UPd2Ga2 [I4/mmm] by MACE-MPA-0 (machine-learned potential) -> V/N 18.6 Å³/atom